DFT results

formula & space group & theory & remark & formation energy referenced to the R3m phases of Cd$_2$SeTe and Cd$_2$STe [meV atom⁻¹] \\
\hline
Cd$_8$SeS$_3$Te$_4$ & No. 6 & PBEsol0 & doubtful: it includes the strain energy of another functional's geometry & 0.618 \\